trigonal ScSb5Te9 (space group P3m1) / rVV10 (remark: doubtful: the gap is so narrow that the bands may be inverted) / directionally averaged hole effective mass (harmonic mean): 0.118 mₑ